Simulation summary

formula, space group, case, observed, theory, remark, result
trigonal Ga6SbAs5, P3m1, "+4.5% (11-20) biaxial strain, out-of-plane dimension fixed", -, SevenNet-l3i5 (machine-learned potential), -, total energy per atom referenced to zero strain 35.14 meV per atom; ⟨σ_∥⟩ (tension positive) 4.526 GPa
BaSrZrTiO6, Pmm2, -, -, PBEsol, -, cell length a 5.694 Å; b 5.702 Å; length of lattice vector c 4.143 Å; density ρ 5.680 g cm⁻³; mean distance to the closest neighbouring atom 2.109 Å
monoclinic ordered Ta0.5Nb0.5W, C2/m, "C2/m site ordering, fraction of unlike pairs = 67%", -, PBE, -, atomic volume 17.1 Å^3/atom
tetragonal titanium oxide TiO2, P42/mnm, using the SnO2 cell parameters, "unstrained TiO2 (rutile, P42/mnm): bulk modulus = 203 GPa (powder, isothermal, K' assumed 4, cubic anvil press XRD)", PBEsol, -, incompressibility 87 GPa
orthorhombic manganese nickel nitride Mn2Ni2N, Cmmm, -, -, MACE-MPA-0 (machine-learned potential), -, atomic volume 11.0 Å^3/atom
trigonal intermetallic CoInNi, P3m1, -, -, revPBE, -, electronic density of states near the Fermi level (within about 0.4 eV) 1.180 states/eV per atom; largest local spin magnetic moment μ_spin 1.569 μ_B
rhombohedral intermetallic NiAg, R-3m, "+3% (11-20) biaxial strain, out-of-plane dimension fixed", -, PBE, -, mean distance to the closest neighbouring atom 2.741 Å; smallest first-neighbour distance of silver 2.741 Å; distance from Ag to its farthest first-shell neighbor 2.802 Å
Ba2AlTaO6, P4/mmm, -, -, SevenNet-l3i5+D3(BJ) (machine-learned potential), -, ΔE_f -3.04 eV/atom
GeSb2S4, -, nanosheet, -, rev-vdW-DF2, doubtful: the gap is so narrow that the bands may be crossed or inverted, theoretical electronic band gap 0.09 eV
tetragonal ordered Sn0.5Ge0.5S2, I-4, +1.6% axial strain in the [100] direction, -, MACE-MPA-0 (machine-learned potential), -, atomic volume 27.6 Å^3/atom
monoclinic lithium titanium vanadium fluoride LiTi2VF11, C2/m, -, -, PBE+U, -, net spin moment 0.20 Bohr magnetons per atom
B2 RhAl, Pm-3m, -, -, r²SCAN, -, electronic density of states near the Fermi level (within about 0.2 eV) 0.242 states/eV per atom; average v_F 6.126 10⁵ m/s; G_Hill 106.4 GPa; Hill Young's modulus E_H 274.2 GPa; C11 331.1 GPa; C12 158.6 GPa
orthorhombic ZrGe2SiO8, Cmm2, -, -, revPBE, -, theoretical electronic band gap 2.35 eV
antifluorite Na2S, Fm-3m, -, "formation enthalpy = -364.8 kJ/mol, or -1.26 eV/atom (298 K)", LDA, -, ΔE_f -1.15 eV/atom
hexagonal yttrium lutetium oxide YLuO3, P63/mmc, -, -, PBEsol, -, density ρ 7.170 g cm⁻³; mean distance to the closest neighbouring atom 2.173 Å; cell length a 3.637 Å; length of lattice vector c 12.61 Å; mean Lu-site bond distance (CN = 5) 2.130 Å
tetragonal intermetallic Mo2Al3, I4/mmm, -, -, PET-MAD-S 1.6 (machine-learned potential), without LO-TO splitting, ω_max(Γ) 373 cm-1